| crystal | case | theory | remark | shortest axis of the pseudocubic unit cell [Å] | intermediate pseudocubic lattice constant [Å] | maximum pseudocubic lattice parameter [Å] |
|---|---|---|---|---|---|---|
| monoclinic ZrO₂ (P21/c) containing Nb substituents at 12.5% of cation sites, with charge neutrality kept by cation vacancies at 3.12% of cation sites | fully relaxed Zr₂₇Nb₄O₆₄ supercell, one special quasi-random structure | HSE06 | not checked against measurements | 5.130 | 5.185 | 5.300 |
| ZrO₂ (polar orthorhombic Pca2₁) doped with Mg on 3.12% of the cation sublattice and charge-balanced by vacancies on 1.56% of O sites | in-plane lattice fixed to the polar phase's (001) plane at -1% biaxial strain, most stable orientation of this phase, one Zr₃₁MgO₆₃ special quasirandom structure | r2SCAN | not checked against measurements | 5.019 | 5.139 | 5.224 |
| In-Ta co-doped m-ZrO₂ (P21/c), 6.25 cat% In and 6.25 cat% Ta | fully relaxed Zr₂₈In₂Ta₂O₆₄ supercell, one special quasi-random structure | PBEsol | not checked against measurements | 5.122 | 5.205 | 5.292 |
| antipolar orthorhombic (Pbca) HfO2 with Al on 6.25% of the cation sites and compensating vacancies on 1.56% of the O sites, with the dopants filling adjacent cation planes in turn, normal to the polar phase's c axis | unstrained Hf₃₀Al₂O₆₃ supercell | r²SCAN+rVV10 | not checked against measurements | 4.978 | 5.033 | 5.190 |
| HfO₂, tetragonal, S.G. P42/nmc | pinned to the (111) surface mesh of the polar phase at +1% biaxial strain, own lowest-energy film orientation | r2SCAN | not checked against measurements | 5.070 | 5.071 | 5.217 |
| monoclinic (P21/c) ZrO2 | clamped to the polar phase's (001) plane at -2% biaxial strain, in its own lowest orientation | PBEsol | not checked against measurements | 4.950 | 5.152 | 5.371 |
| Ge-Ti co-doped m-Hf₀.₅Zr₀.₅O₂ (P21/c), 6.25 cat% Ge and 6.25 cat% Ti | fully relaxed Hf₁₄Zr₁₄Ge₂Ti₂O₆₄ supercell, one special quasi-random structure | PBEsol | not checked against measurements | 5.077 | 5.130 | 5.291 |
| polar orthorhombic (Pca21) ZrO₂ with Ti on 6.25% of the cation sites | in-plane lattice fixed to the polar phase's (111) plane at +3% biaxial strain, most stable orientation of this phase, one Zr₃₀Ti₂O₆₄ special quasirandom structure | LDA | not checked against measurements; the best-oriented polar phase is strongly distorted | 5.053 | 5.056 | 5.276 |
| antipolar Pbca phase of Hf₀.₅Zr₀.₅O₂ with 3.12% Si substitution on the cation sublattice | fully relaxed Zr₁₆Hf₁₅SiO₆₄ supercell, one special quasi-random structure | PBEsol | not checked against measurements | 4.996 | 5.058 | 5.217 |
| monoclinic (P21/c) HfO2 with V on 3.12% of the cation sites and N on 1.56% of the anion sites | stress-free, one quasi-random Hf31VO63N cell | r²SCAN+rVV10 | not checked against measurements | 5.087 | 5.172 | 5.258 |
| t-ZrO₂:Gd (P42/nmc) with 6.25% Gd on the cation sublattice and 1.56% charge-compensating V_O on the O sublattice | in-plane lattice fixed to the polar phase's (111) plane at -2% biaxial strain, most stable orientation of this phase, one Zr₃₀Gd₂O₆₃ special quasirandom structure | r²SCAN+rVV10 | not checked against measurements | 5.084 | 5.096 | 5.199 |
| antipolar Pbca Hf₀.₅Zr₀.₅O₂ co-doped with 3.12% La and 3.12% Al on the cation sublattice and charge-compensated by 1.56% vacancies on the O sublattice | fully relaxed Hf₁₅Zr₁₅LaAlO₆₃ supercell, one special quasi-random structure | r²SCAN+rVV10 | not checked against measurements | 5.012 | 5.074 | 5.233 |
| tetragonal (P42/nmc) HfO2 with Nd on 18.8% of the cation sites and compensating vacancies on 4.69% of the O sites | stress-free, one quasi-random Hf26Nd6O61 cell | r²SCAN+rVV10 | not checked against measurements; the tetragonal cell is distorted, and is tetragonal only on average; nearer to cubic than to tetragonal | 5.147 | 5.158 | 5.180 |
| antipolar orthorhombic (Pbca) HfO2 with Zr on 75% of the cation sites, with the dopants filling adjacent cation planes in turn, normal to the polar phase's c axis | unstrained Zr₂₄Hf₈O₆₄ supercell | r²SCAN+rVV10 | - | 5.022 | 5.075 | 5.250 |
| t-Hf₀.₅Zr₀.₅O₂ (space group P42/nmc) co-doped with 6.25% Gd and 6.25% Sc on cation sites plus 3.12% compensating V_O per O site | fully relaxed Hf₁₄Zr₁₄Gd₂Sc₂O₆₂ supercell, one special quasi-random structure | HSE06 | not checked against measurements; the tetragonal cell is distorted, and is tetragonal only on average | 5.096 | 5.096 | 5.161 |
| Mn-doped monoclinic HfO₂ (P21/c) with Mn on 9.38% of cation sites and charge-compensating vacancies on 4.69% of O sites | fully relaxed Hf₂₉Mn₃O₆₁ supercell, one special quasi-random structure | r2SCAN | not checked against measurements | 5.133 | 5.143 | 5.301 |
| tetragonal (P42/nmc) HfO2 with Y on 12.5% of the cation sites and compensating vacancies on 3.12% of the O sites | clamped to the polar phase's (001) plane at 0% biaxial strain, in its own lowest orientation, one quasi-random Hf28Y4O62 cell | r2SCAN | not checked against measurements; the tetragonal cell is distorted, and is tetragonal only on average | 5.069 | 5.119 | 5.261 |
| antipolar orthorhombic (Pbca) HfO₂ with Sc on 6.25% of cation sites, compensating vacancies on 1.56% and uncompensated vacancies on 3.12% of O sites | fully relaxed Hf₃₀Sc₂O₆₁ supercell, one special quasi-random structure | LDA | not checked against measurements | 4.945 | 4.990 | 5.165 |
| monoclinic (P21/c) HfO2 with Ce on 6.25% of the cation sites | clamped to the polar phase's (001) plane at -2% biaxial strain, in its own lowest orientation, one quasi-random Hf30Ce2O64 cell | PBEsol | not checked against measurements | 4.944 | 5.142 | 5.376 |
| Hf₀.₅Zr₀.₅O₂ (polar orthorhombic Pca2₁) doped with Ca on 3.12% of the cation sublattice and charge-balanced by vacancies on 1.56% of O sites | in-plane lattice fixed to the polar phase's (111) plane at -2% biaxial strain, most stable orientation of this phase, one Zr₁₆Hf₁₅CaO₆₃ special quasirandom structure | PBEsol | not checked against measurements | 5.010 | 5.048 | 5.198 |
| t-HfO₂ (space group P42/nmc) co-doped with 3.12% La and 3.12% Sc on cation sites plus 1.56% compensating V_O per O site | fully relaxed Hf₃₀LaScO₆₃ supercell, one special quasi-random structure | r²SCAN+rVV10 | not checked against measurements; the tetragonal cell is distorted, and is tetragonal only on average | 5.081 | 5.084 | 5.157 |
| monoclinic (P21/c) HfO2 with Sn on 6.25% of the cation sites | clamped to the polar phase's (111) plane at +2% biaxial strain, in its own lowest orientation, one quasi-random Hf30Sn2O64 cell | PBEsol | not checked against measurements | 4.932 | 5.101 | 5.298 |
| t-HfO₂:Co (P42/nmc) with 9.38% Co on the cation sublattice and 4.69% charge-compensating V_O on the O sublattice | fully relaxed Hf₂₉Co₃O₆₁ supercell, one special quasi-random structure | LDA | not checked against measurements; the tetragonal cell is distorted, and is tetragonal only on average | 5.009 | 5.029 | 5.044 |
| antipolar Pbca ZrO₂ co-doped with 12.5% Gd and 6.25% Ge on the cation sublattice and charge-compensated by 3.12% vacancies on the O sublattice | fully relaxed Zr₂₆Gd₄Ge₂O₆₂ supercell, one special quasi-random structure | r2SCAN | not checked against measurements | 5.114 | 5.140 | 5.270 |
| t-ZrO₂ (space group P42/nmc) co-doped with 6.25% Al and 6.25% Ga on cation sites plus 3.12% compensating V_O per O site | fully relaxed Zr₂₈Al₂Ga₂O₆₂ supercell, one special quasi-random structure | PBEsol | not checked against measurements; the tetragonal cell is distorted, and is tetragonal only on average | 5.042 | 5.067 | 5.160 |
| t-ZrO₂:Ga (P42/nmc) with 12.5% Ga on the cation sublattice and 3.12% charge-compensating V_O on the O sublattice | in-plane lattice fixed to the polar phase's (001) plane at -2% biaxial strain, most stable orientation of this phase, one Zr₂₈Ga₄O₆₂ special quasirandom structure | PBEsol | not checked against measurements; the tetragonal cell is distorted, and is tetragonal only on average | 4.936 | 5.144 | 5.158 |
| t-Hf₀.₅Zr₀.₅O₂:Sr (P42/nmc) with 3.12% Sr on the cation sublattice and 1.56% charge-compensating V_O on the O sublattice | in-plane lattice fixed to the polar phase's (001) plane at -1% biaxial strain, most stable orientation of this phase, one Zr₁₆Hf₁₅SrO₆₃ special quasirandom structure | r2SCAN | not checked against measurements; the tetragonal cell is distorted, and is tetragonal only on average | 5.007 | 5.138 | 5.225 |
| tetragonal (P42/nmc) ZrO2 with Sn on 12.5% of the cation sites | stress-free, one quasi-random Zr28Sn4O64 cell | r²SCAN+rVV10 | not checked against measurements | 5.085 | 5.090 | 5.249 |
| antipolar orthorhombic (Pbca) ZrO2 with Sr on 9.38% of the cation sites and compensating vacancies on 4.69% of the O sites | stress-free, one quasi-random Zr29Sr3O61 cell | PBEsol | not checked against measurements | 5.058 | 5.161 | 5.281 |
| Pb-doped monoclinic ZrO₂ (P21/c) with Pb on 6.25% of cation sites and charge-compensating vacancies on 3.12% of O sites | fully relaxed Zr₃₀Pb₂O₆₂ supercell, one special quasi-random structure | PBEsol | not checked against measurements | 5.133 | 5.207 | 5.331 |
| antipolar Pbca phase of HfO₂ with Mg substituted on 3.12% of the cation sites and 1.56% of the O sites vacant for charge compensation | fully relaxed Hf₃₁MgO₆₃ supercell, one special quasi-random structure | LDA | not checked against measurements | 4.947 | 5.013 | 5.169 |
| tetragonal (P42/nmc) ZrO2 with Lu on 6.25% of the cation sites and Ta on 6.25% of the cation sites | stress-free, one quasi-random Zr28Lu2Ta2O64 cell | PBEsol | not checked against measurements | 5.071 | 5.081 | 5.180 |